Simulation summary

Calculations on U3O8 (space group Cmmm) (started as Cmmm) with MACE-MPA-0 (machine-learned potential) yield a formation energy per atom of -3.39 eV per atom. When U3O8 (Amm2) is measured, the formation enthalpy is -3536 kJ/mol, or -3.332 eV/atom (298 K, combustion calorimetry).
Calculations on monoclinic Ti4Te5S3 (space group Cm) with LDA (remark: doubtful: it includes the strain energy of another functional's geometry) yield a formation energy per atom of -0.98 eV per atom.